First-principles data

[r²SCAN+rVV10] hydroxylated wurtzite-phase ZnO(10-10) carrying 3.0 terminal and 3.0 bridging OH with 3.0 co-adsorbed H2O per nm², surface Zn atom (bonded to 4 O, and to O of the adsorbate; 1.4 Å below the adsorbate-free surface's top heavy atom) beside reacted acetic acid (split into C2H3O2 (on Zn) and H (on O)), adsorption density 0.75 nm⁻² (remark: other products may be lower): shortest bond length Zn-O = 1.99 Å, longest bond length Zn-O = 2.06 Å, bond length Zn-O (to the adsorbate) = 2.20 Å